DFT results

Compound	Symmetry	Case	Method	Density of states within about 0.4 eV of the Fermi level [states/eV per atom]	Spin polarisation near the Fermi level [%]	Net spin moment of the cell [μB]	Largest spin moment on one atom [μB]
hexagonal NbWS₄	No. 187	point defect Cr(Nb), 1-in-4 replacement	LDA	0.325	-7.14	0.465	0.386